| crystal | case | theory | remark | result |
|---|---|---|---|---|
| amorphous In-Zn oxide (In:Zn = 1:2) | Zn atom (bonded to 4 O; 2.74 Å from the defect) at an O vacancy (charge 0; the missing O was bonded to 2 In and 2 Zn; nearest metals Zn at 1.7 Å, In at 2.1 Å, In at 2.1 Å, Zn at 2.7 Å and Zn at 3.3 Å) | r2SCAN meta-GGA | such values missed their lab check; a learned potential made the glass; it may ionize in a larger cell | ⁶⁷Zn quadrupolar coupling constant C_Q 26.3 MHz; electric field gradient asymmetry parameter 0.24 |
| amorphous In-Zn oxide (In:Zn = 1:5) | Zn atom (bonded to 4 O; 4.00 Å from the defect) at an O vacancy holding two H (charge +2; as one H on metal and a hydroxyl; the missing O was bonded to 2 In and 2 Zn; nearest metals Zn at 1.9 Å, Zn at 1.9 Å, In at 2.6 Å, In at 2.9 Å and Zn at 3.3 Å) | LAK on r2SCAN geometries | such values missed their lab check; a learned potential made the glass | ⁶⁷Zn quadrupolar coupling constant C_Q -21.4 MHz |
| amorphous Ga-Zn mixed oxide with a molar Ga-to-Zn ratio of 1:5 | Zn atom (bonded to 4 O at 1.87 to 2.38 Å), no defects, quench #7 | r2SCAN with semicore states | such values missed their lab check; a learned potential made the glass | ⁶⁷Zn quadrupolar coupling constant C_Q 43.1 MHz |
| amorphous Ga-Zn mixed oxide with a molar Ga-to-Zn ratio of 1:2 | Zn atom (with a share of the trapped electrons; neighbours O at 1.93, 1.95 and 2.47 Å; nearest metal Zn at 2.51 Å; 1.41 Å from the defect) at an O vacancy (charge 0; the missing O was bonded to 1 Ga and 3 Zn; nearest metals Zn at 1.4 Å, Zn at 1.8 Å, Zn at 1.8 Å, Ga at 3.2 Å and Zn at 3.2 Å) | LAK on r2SCAN geometries | such values missed their lab check; a learned potential made the glass; includes a lasting rearrangement of the glass | ⁶⁷Zn quadrupolar coupling constant C_Q 38.8 MHz; electric field gradient asymmetry parameter 0.43 |